Simulation summary

At the HSE06-D3(BJ)//r2SCAN+rVV10 level, the reaction GaCl3(g) → GaCl2* + Cl* (dissociative adsorption; GaCl2 goes to the Al atom and Cl to the N atom) at two bonded surface atoms (bare Al and bare N) on bare AlN (11-20) surface (1.07 nm² cell) (remark: r2SCAN+rVV10 missed its lab check on barriers; other bonds change too) shows an activation energy of the backward reaction of 0.71 eV.
According to HISS, an intact Si-Si bond near the interface of SiO2 atop strain-relaxed Si0.5Ge0.5(001) (0.7 Å into the Si0.5Ge0.5 from interface 2, total charge +1, reaction: Si-H-Si → Si-Si + H on a nearby anion) (remark: one path at one site in one model; the products have a lower arrangement; not checked against measurements) has a reverse energy barrier of 1.61 eV and a reaction energy, ΔE of 0.47 eV.
According to rev-vdW-DF2//r2SCAN+rVV10, the reaction O-H* + SiH3(NiPr2) → O-SiH3* + HNiPr2 (first ligand exchange) on hydroxylated rutile SnO2(110) with 4.7 on-top OH and 4.7 bridging OH per square nanometre (1.29 nm² cell) (remark: r2SCAN+rVV10 missed its lab check on barriers; a higher saddle may lie on the way; a lower path may exist; other bonds change too; sensitive to the slab's thickness; the by-product is still bonded) has an E_a,rev (from adsorbed products) of 0.11 eV.
According to RPBE//r2SCAN+rVV10, the etch step (*N)2Si(OH)2 + H2O(g) + NH3(g) → (*N)Si(OH)3 + *NH + NH3(g) (H2O breaking the Si-N back bond, with NH3 as the proton's relay; once the site has reacted with 1 H2O; the site also has a dative bond to *NH2) on β-Si3N4(0001) with surface densities of 6.0 NH2/nm² and 6.0 NH/nm² (1.50 nm² cell) (remark: r2SCAN+rVV10 missed its lab check on barriers; a barrierless path may exist; a higher saddle may lie on the way; a lower path may exist; other bonds change too; the saddle covers only a later part of the step; the saddle covers only part of the step) has a reverse activation barrier relative to the adsorbed products of 4.11 eV.
At the r2SCAN+rVV10 level, the reaction OH* + MeSO3H → O3SMe* + H2O (surface group's replacement) on hydroxylated MgO(111), with 13.1 bridging OH per nm² (0.91 nm² cell) (remark: not checked against measurements; a higher saddle may lie on the way; a lower path may exist; the saddle covers only a later part of the step; the saddle covers only part of the step; the saddle may be that of another motion) shows an E_b,rev from an intermediate state of 1.07 eV.
At the HSE06-D3(BJ)//r2SCAN+rVV10 with a ωB97M-V cluster correction level, the etch step (*Ge)2(*GeH)SiF + HF(g) + H2O(g) → (*Ge)(*GeH)SiF2 + *GeH + H2O(g) (HF breaking the Si-Ge back bond, with H2O as the proton's relay) on hydrogen-passivated Si0.5Ge0.5(100)-2×1 surface with a single H bonded to every dimer atom (at the Si that starts bonded to F at 1.61, Ge at 2.38, Ge at 2.39 and Ge at 2.45 Å, whose 2.39 Å bond breaks, 1.22 nm² cell) (remark: r2SCAN+rVV10 missed its lab check on barriers; a higher saddle may lie on the way; one random arrangement of the alloy; the saddle covers only a later part of the step; the saddle covers only part of the step) shows an E_a,rev (from adsorbed products) of 1.46 eV.
At the r2SCAN+rVV10 level, a Ge dangling bond back-bonded to three Ge atoms near the GeO2/Ge(111) interface (1.0 Å into the Ge from interface 1, total charge 0, reaction: Ge• + H2 → Ge-H + H) (remark: one path at one site in one model; the released atom ends up bonded, not free; may include a change elsewhere in the stack; not checked against measurements) shows a reverse energy barrier of 0.83 eV.
At the rev-vdW-DF2//r2SCAN+rVV10 level, the reaction Si2H6(g) → SiH3* + SiH3* (dissociative adsorption) at the two atoms of one dimer (bare As and bare As) on clean AlAs(001)-c(4×4)β (the dimer is the middle one of its block, 1.28 nm² cell) (remark: r2SCAN+rVV10 missed its lab check on barriers; other bonds change too) shows an activation energy of the backward reaction of 0.78 eV.
According to r2SCAN+rVV10, the reaction H2O(g) → OH* + H* (dissociative adsorption) at two neighbouring top atoms (bare C and bare C) on otherwise H-covered diamond(111) (0.88 nm² cell) (remark: this method missed its lab check on barriers; a spin crossing wasn't calculated) has a barrier for the reverse reaction of 3.50 eV.
According to RPBE//r2SCAN+rVV10, the etch step (*O)2Si(OH)2 + H2O(g) → (*O)Si(OH)3 + *OH (H2O breaking the Si-O back bond) on amorphous SiO2 with 4.1 OH per nm² (at a site where one Si atom starts bonded to O at 1.60, O at 1.63, O at 1.64, O at 1.64 Å, 1.45 nm² cell) (remark: r2SCAN+rVV10 missed its lab check on barriers; a higher saddle may lie on the way; one patch of a glass that a learned potential made; one site of one small amorphous model; the surface is metastable, as it has a lower form) has a reverse activation barrier, E_a,rev of 0.93 eV.
At the RPBE//r2SCAN+rVV10 level, the reaction AsH2* + H* → AsH* + H2(g) (elimination from an adsorbed fragment; the group's H leaves with the other site's H) at two bonded surface atoms (Ga-AsH2 and Sb-H) on otherwise bare GaSb(110) (1.58 nm² cell) (remark: not checked against measurements; the path's product lies well above the lowest) shows an E_a,rev (from adsorbed products) of 1.07 eV.
At the ωB97M-V//r2SCAN+rVV10 level, the reaction Sn(NMe2)4 → Sn(NMe2)3* + NMe2* (dissociative adsorption) on uncovered monoclinic HfO2(-111) (1.31 nm² cell) (remark: r2SCAN+rVV10 missed its lab check on barriers; a higher saddle may lie on the way; a lower path may exist; crowded by its periodic images; the saddle covers only a later part of the step; the saddle covers only part of the step) shows a barrier for the reverse reaction of 0.11 eV.
At the r2SCAN level, a Si dangling bond back-bonded to three Si atoms near the HfO2/Si(001) interface (0.7 Å into the Si from interface 2, the lower (001) face of Si against HfO2, total charge 0, reaction: Si• + HF → Si-F + H) (remark: one path at one site in one model; the released atom ends up bonded, not free; more than one step, with one saddle converged; a carrier stays in the bands, so the reacting atoms have another charge; not checked against measurements) shows a reverse energy barrier of 0.97 eV.
According to RPBE//r2SCAN+rVV10, the etch step *ZnF2 + *O + HF(g) + H2O(g) → *ZnF2-F + *O-H + H2O(g), where F is shared with Zn and Zn (HF splitting its H-F bond over ZnF2 and O, with H2O as the proton's relay) on fluorinated wurtzite ZnO(0001), with 5.6 bridging F per nm² (1.08 nm² cell) (remark: not checked against measurements; a higher saddle may lie on the way; other bonds change too; the barrier may be largely the molecule's release from another site; the polar slab has an unscreened field; the product isn't quite the equation's) has a reverse activation barrier relative to the adsorbed products of 1.03 eV.
At the r2SCAN+rVV10 level, a Si dangling bond (backed by two C and one O) near the interface of SiO2 on 3C-SiC(001) (0.7 Å into the 3C-SiC from interface 1, total charge 0, reaction: Si• + H2 → Si-H + H) (remark: one path at one site in one model; the end is hardly a minimum; the same calculation in HSE06 missed its lab check) shows a reverse energy barrier of 0.02 eV and a reaction energy, ΔE of 0.67 eV.
At the rev-vdW-DF2//r2SCAN+rVV10 level, the etch step (*NH)(*O)Si(OH)2 + H2O(g) + H2O(g) → (*NH)Si(OH)3 + *OH + H2O(g) (H2O breaking the Si-O back bond, with a second H2O as the proton's relay; once the site has reacted with 1 H2O) on a-Si2N2O (1.7 NH2 nm⁻², 3.4 OH nm⁻², 3.4 NH nm⁻²) (at the Si that starts bonded to O at 1.62, O at 1.63, O at 1.66 and N at 1.71 Å, whose 1.66 Å bond breaks, 1.18 nm² cell) (remark: r2SCAN+rVV10 missed its lab check on barriers; a higher saddle may lie on the way; its edge-sharing tetrahedra may be unusually reactive; one patch of a glass that a learned potential made; one site of one small amorphous model; the saddle covers only a later part of the step; the saddle covers only part of the step; the surface is metastable, as it has a lower form) shows an E_a,rev (from adsorbed products) of 1.04 eV.